{"compound": "substitutional Hf_Si near the interface of HfO2 with an Si(001) substrate", "system": "2.7 Å into the Si from interface 2, the lower (001) face of Si against HfO2, at a site bonded to 4 Si, Fermi level at the VBM of Si, against hcp Hf and Si", "method": "HISS", "remark": "one site in one model; a hybrid's energy for a metal is a doubtful reference; not checked against measurements", "defect formation energy E_f for q = -1 [eV]": 3.70}
{"compound": "Al(CH3)2 on Al-terminated RuAl(100) with 6.5 preadsorbed CH3 per nm²", "system": "periodic surface cell of 1.07 square nanometres", "method": "r2SCAN+rVV10//rev-vdW-DF2", "remark": "the same calculation in rev-vdW-DF2 missed its lab check on clean surfaces; the layer rearranges into a higher form than its reference, and a lower one may exist; an adsorbed state may be short-lived", "ΔEf (vs. Al(s), CH4(g), H2(g)) [eV]": 1.39, "ΔE_ads relative to the clean surface (positive = weaker adsorption) [eV]": 0.51}
{"compound": "cyclo[C(CH3)(SiCl)CHCHCHCH]* on Si-terminated HfSi(210) (b < c < a setting)", "method": "rev-vdW-DF2", "remark": "this method missed its lab check; some starts fell apart, so it may be short-lived", "E_f (vs. CH4(g), SiH4(g), HCl(g), H2(g)) [eV]": 3.87}
{"compound": "adsorbed CH3CHCH on Ni–Si-terminated NiSi(010) (lattice constants ordered b < a < c)", "method": "r2SCAN+rVV10//rev-vdW-DF2", "remark": "the same calculation in rev-vdW-DF2 missed its lab check", "reaction energy of formation from gaseous CH4 and gaseous H2 [eV]": 1.90}
{"compound": "Al-vacancy defect near the interface of pseudomorphically strained Al0.25Ga0.75N on GaN(0001)", "system": "6.1 Å into the Al0.25Ga0.75N from interface 2, the N face, (000-1), of GaN against Al0.25Ga0.75N, at a site bonded to 4 N, Fermi level at the VBM of GaN, against fcc Al", "method": "DFT-HSE06", "remark": "one site in one model; a hybrid's energy for a metal is a doubtful reference; not checked against measurements", "defect formation energy E_f for q = 0 [eV]": 9.72, "defect formation energy E_f for q = -1 [eV]": 11.07, "defect formation energy E_f for q = -2 [eV]": 12.82}
{"compound": "CH2NCHCH adsorbed on Al-terminated Ni2Al3(10-11)", "method": "optB88-vdW//rev-vdW-DF2", "remark": "the same calculation in rev-vdW-DF2 missed its lab check", "formation energy referenced to gas-phase CH4, NH3 and H2 [eV]": 2.27}
{"compound": "O interstitial close to the Si(001)/HfSiO4 interface", "system": "0.8 Å into the amorphous HfSiO4 from interface 2, the lower (001) face of Si against HfSiO4, bonded to 2 Hf at charge 0, bonded to 1 Hf + 1 Si at charge -2, Fermi level at the VBM of Si, against O2 molecules", "method": "DFT-HSE06", "remark": "one site in one model; includes a wider rearrangement of the stack; the defect moves or rebonds away from this site; not checked against measurements", "defect formation energy E_f for q = 0 [eV]": -2.57}
{"compound": "Al(N(CH3)2) adsorbed on Al/Cu-terminated θ-CuAl2(101)", "method": "r2SCAN+rVV10//rev-vdW-DF2", "remark": "the same calculation in rev-vdW-DF2 missed its lab check", "formation energy w.r.t. Al(s) + CH4(g) + NH3(g) + H2(g) [eV]": 0.88}
{"compound": "V_O near an interface of Hf0.5Zr0.5O2/SiO2/Si(001)", "system": "3.6 Å into the amorphous Hf0.5Zr0.5O2 from interface 2, the first interface of SiO2 with Hf0.5Zr0.5O2, at a site bonded to 1 Hf + 3 Zr, Fermi level at the VBM of Si, against O2 molecules", "method": "DFT-r2SCAN", "remark": "one site in one model; not checked against measurements", "defect formation energy E_f for q = 0 [eV]": 5.37}
{"compound": "oxygen vacancy (V_O) close to the interface of ZnO(11-20) with amorphous Al2O3", "system": "3.5 Å inside amorphous Al2O3 from interface 2, site coordinated by 3 Al, Fermi level at the valence band maximum of ZnO, relative to O2 molecules", "method": "DFT-HSE06", "remark": "one site in one model; not converged with the cell's size; not checked against measurements", "defect formation energy E_f for q = +1 [eV]": 3.20}
{"compound": "SiH3SiHSiH3 adsorbed on Si-terminated C54-TiSi2(111) precovered with 1.7 C6H6 per nm²", "system": "1.82 nm² cell", "method": "RPBE//rev-vdW-DF2", "remark": "the same calculation in rev-vdW-DF2 missed its lab check on clean surfaces; an adsorbate has partly split", "reaction energy of formation from gaseous SiH4 and gaseous H2 [eV]": 0.45}
{"compound": "adsorbed BH2 on Mo(321) with preadsorbed Cl at 7.2 atoms/nm²", "system": "periodic surface cell of 1.11 square nanometres", "method": "r2SCAN+rVV10//rev-vdW-DF2", "remark": "the same calculation in rev-vdW-DF2 missed its lab check on clean surfaces; the layer rearranges into a higher form than its reference, and a lower one may exist", "reaction energy of formation from gaseous BH3 and gaseous H2 [eV]": -2.48, "ΔE_ads relative to the clean surface (positive = weaker adsorption) [eV]": 0.47}
{"compound": "Al(Me-amd)Cl adsorbed on Al/Cu-terminated η2-CuAl(001) (axes b < c < a)", "system": "Me-amd: N,N'-dimethylacetamidinate", "method": "RPBE//rev-vdW-DF2", "remark": "the same calculation in rev-vdW-DF2 missed its lab check", "formation energy with Al(s), CH4(g), NH3(g), HCl(g) and H2(g) as reference species [eV]": 2.60}
{"compound": "V_O near the a-SiO2/β-Ga2O3(010) interface", "system": "0.4 Å into the amorphous SiO2 from interface 1, at a site bonded to 2 Ga + 1 Si, Fermi level at the VBM of β-Ga2O3, against O2 molecules", "method": "DFT-HSE06", "remark": "one site in one model; not checked against measurements", "defect formation energy E_f for q = 0 [eV]": 4.48}
{"compound": "interstitial O near the interface of amorphous HfO2 on amorphous InGaZnO4", "system": "4.5 Å into the amorphous InGaZnO4 from interface 2, bonded to 2 O at charge +2, bonded to 1 In + 2 Zn at charge -2, Fermi level at the VBM of amorphous InGaZnO4, against O2 molecules", "method": "HISS", "remark": "one site in one model; the defect moves or rebonds away from this site; not converged with the cell's size; its depth differs with its charge; not checked against measurements", "defect formation energy E_f for q = -2 [eV]": 5.86}
{"compound": "interstitial nitrogen near the interface between amorphous HfO2 and the underlying amorphous InGaZn4O7", "system": "0.6 Å into the amorphous HfO2 from interface 2, bonded to 3 O at charge +5, bonded to 1 Hf + 1 In + 1 O + 1 Zn at charge -1, Fermi level at the VBM of amorphous InGaZn4O7, against N2 molecules", "method": "HISS", "remark": "one site in one model; includes a wider rearrangement of the stack; the defect moves or rebonds away from this site; not converged with the cell's size; not checked against measurements", "defect formation energy E_f for q = -1 [eV]": 6.90}
{"compound": "CH3CHI* on Ir(111) with C5H5 preadsorbed at 1.9 nm⁻²", "system": "periodic surface cell of 1.61 square nanometres", "method": "optB88-vdW//rev-vdW-DF2", "remark": "the same calculation in rev-vdW-DF2 missed its lab check on clean surfaces; the layer has a lower arrangement that the search missed", "formation energy referenced to gas-phase CH4, HI and H2 [eV]": 0.61}
{"compound": "substitutional W_Si near the interface of Si4O5N2 with an Si(001) substrate", "system": "1.4 Å into the amorphous Si4O5N2 from interface 2, at a site bonded to 1 N + 3 O, Fermi level at the VBM of Si, against bcc W and Si", "method": "DFT-HSE06", "remark": "one site in one model; a hybrid's energy for a metal is a doubtful reference; not checked against measurements", "defect formation energy E_f for q = +1 [eV]": 4.67, "defect formation energy E_f for q = 0 [eV]": 5.32}
{"compound": "Al(CH3CH(CH2)CH3)3Cl adsorbed on Al-terminated NiAl(100)", "method": "optB88-vdW//rev-vdW-DF2", "remark": "the same calculation in rev-vdW-DF2 missed its lab check", "formation energy w.r.t. Al(s) + CH4(g) + HCl(g) + H2(g) [eV]": 3.81}
{"compound": "atomic H adsorbate on the Si termination of Mo3Si(110) after preadsorption of N(CH3)2 to a surface density of 3.7 per nm²", "system": "periodic surface cell of 1.35 square nanometres", "method": "rev-vdW-DF2", "remark": "this method missed its lab check on clean surfaces; the search may have missed a lower arrangement of the layer", "reaction energy of formation from gaseous H2 [eV]": -0.12, "ΔE_ads relative to the clean surface (positive = weaker adsorption) [eV]": -0.03}
{"compound": "interstitial O near the interface of SiO2 on Si0.5Ge0.5(001) strained to Si", "system": "0.8 Å into the Si0.5Ge0.5 from interface 2, bonded to 2 Si at charge 0, bonded to 2 Si at charge -2, Fermi level at the VBM of Si0.5Ge0.5, against O2 molecules", "method": "HISS", "remark": "one site in one model; the defect moves or rebonds away from this site; its depth differs with its charge; not checked against measurements", "defect formation energy E_f for q = -1 [eV]": -0.87, "defect formation energy E_f for q = -2 [eV]": 0.10}
{"compound": "atomic H adsorbed on Ru/Si-terminated CsCl-type RuSi(110) precovered with 16.5 Ru per nm²", "system": "periodic surface cell of 0.97 square nanometres", "method": "RPBE//rev-vdW-DF2", "remark": "the same calculation in rev-vdW-DF2 missed its lab check on clean surfaces; the program warned about an electronic state", "reaction energy of formation from gaseous H2 [eV]": -0.55, "ΔE_ads relative to the clean surface (positive = weaker adsorption) [eV]": -0.45}
{"compound": "Al(N(CH3)2)3I adsorbed on Al-terminated D023-ZrAl3(110)", "method": "RPBE//rev-vdW-DF2", "remark": "the same calculation in rev-vdW-DF2 missed its lab check", "formation energy with Al(s), CH4(g), NH3(g), HI(g) and H2(g) as reference species [eV]": 4.22}
{"compound": "CH3CHOH* on Ru(0001) bearing 1.9 pre-adsorbed 1,3-cyclohexadiene (chd) molecules per nm²", "system": "1.59 nm² cell, chd: 1,3-cyclohexadiene", "method": "r2SCAN+rVV10//rev-vdW-DF2", "remark": "the same calculation in rev-vdW-DF2 missed its lab check on clean surfaces", "formation energy referenced to gas-phase CH4, H2O and H2 [eV]": 1.56}
{"compound": "O_i near the SiO2/4H-SiC interface on the polar c-plane faces", "system": "3.9 Å into the amorphous SiO2 from interface 2, the C face, (000-1), of 4H-SiC against SiO2, bonded to 2 Si at charge 0, bonded to 2 Si at charge -2, Fermi level at the VBM of 4H-SiC, against O2 molecules", "method": "DFT-HSE06", "remark": "one site in one model; includes a wider rearrangement of the stack; its rebonding leaves an atom further out short of a bond; the defect moves or rebonds away from this site; not converged with the cell's size; its depth differs with its charge; not checked against measurements", "defect formation energy E_f for q = -2 [eV]": 2.57}
{"compound": "interstitial O near the interface of amorphous HfO2 on amorphous Al2O3", "system": "5.1 Å into the amorphous Al2O3 from interface 2, bonded to 2 O at charge +2, bonded to 3 Al at charge -2, Fermi level at the VBM of amorphous HfO2, against O2 molecules", "method": "DFT-r2SCAN", "remark": "one site in one model; includes a wider rearrangement of the stack; the defect moves or rebonds away from this site; not converged with the cell's size; not checked against measurements", "defect formation energy E_f for q = -2 [eV]": 1.89}
{"compound": "interstitial O near the interface of SiO2 on Si0.75Ge0.25(001) strained to Si", "system": "0.8 Å into the Si0.75Ge0.25 from interface 2, bonded to 2 Si at charge 0, bonded to 2 Si at charge -2, Fermi level at the VBM of Si0.75Ge0.25, against O2 molecules", "method": "HISS", "remark": "one site in one model; not checked against measurements", "defect formation energy E_f for q = 0 [eV]": -4.35}
{"compound": "SiH2CH3/Cl-covered δ-Ni2Si(100) (b < a < c, Ni-terminated, 5.7 Cl/nm²)", "system": "periodic surface cell of 1.05 square nanometres", "method": "rev-vdW-DF2", "remark": "this method missed its lab check on clean surfaces; the layer rearranges into a higher form than its reference, and a lower one may exist", "formation energy referenced to gas-phase CH4, SiH4 and H2 [eV]": -1.12, "ΔE_ads relative to the clean surface (positive = weaker adsorption) [eV]": 0.63}
{"compound": "Rh(100) with adsorbed CHCCHCHCHCCH", "method": "r2SCAN+rVV10//rev-vdW-DF2", "remark": "the same calculation in rev-vdW-DF2 missed its lab check", "reaction energy of formation from gaseous CH4 and gaseous H2 [eV]": 5.76}
{"compound": "N-doped amorphous In-Zn-O (one N_O, In:Zn = 1:2)", "system": "Fermi level at Ec, reference states 1/2 N2 and 1/2 O2, first shell of the O site before defect formation: Zn 2.00 Å, In 2.08 Å, Zn 2.09 Å, In 2.09 Å", "method": "HSE06 (relaxed in HSE06)", "remark": "a learned potential made the glass; not checked against measurements, and a related check on crystals missed; one site in one model; may include the glass's own relaxation; a lower form of another sort isn't counted", "E^f (q = -1) [eV]": 4.01}
{"compound": "Si substituting for Al near the a-Al2O3/a-SiO2 interface", "system": "1.7 Å into the amorphous Al2O3 from interface 2, at a site bonded to 4 O, Fermi level at the VBM of amorphous Al2O3, against Si and fcc Al", "method": "HISS", "remark": "one site in one model; includes a wider rearrangement of the stack; not converged with the cell's size; a hybrid's energy for a metal is a doubtful reference; not checked against measurements", "defect formation energy E_f for q = +1 [eV]": -2.69}
{"compound": "OH on Al/Rh-terminated RhAl(110) with 8.9 preadsorbed O atoms/nm²", "system": "periodic surface cell of 1.01 square nanometres", "method": "rev-vdW-DF2", "remark": "this method missed its lab check on clean surfaces; the surface itself rearranges; may include a further rebuilding of the surface", "reaction energy of formation from gaseous H2O and gaseous H2 [eV]": -0.99, "ΔE_ads relative to the clean surface (positive = weaker adsorption) [eV]": -0.31}